First-principles data

Compound  Symmetry  System  Theory  Remark  Result
InAl3Zn2O8  R-3m  -  DFT (PBEsol)  -  lowest optical phonon frequency at Γ (imaginary shown as negative) 134.2 1/cm; average electronic part of the relative permittivity 3.814; n_∞ (orientational average) 1.953; extraordinary minus ordinary refractive index 0.085
F  R-3m  at 2 GPa  LC-ωPBE  doubtful: the result may owe much to the strain of another method's geometry  theoretical band gap E_g 11.77 eV
Mg2Hg2STe2Se  Amm2  on the lattice of Cd2Mg2STe2Se  HSE06 hybrid DFT  -  theoretical minimum direct band gap 1.178 eV
GaZr4O2S  P-6m2  -  HSE06 hybrid DFT  -  DOS near E_F (about ±0.2 eV) 0.333 states/eV per atom